Calculated properties

Crystal & Space group & Functional & Remark & Maximum zone-center phonon frequency (no LO-TO splitting) [cm^-1] \\
\hline
AlN$_4$Sc$_2$Y & R3m, no. 160 & PET-OMAD-S (machine-learned potential) & without LO-TO splitting & 673 \\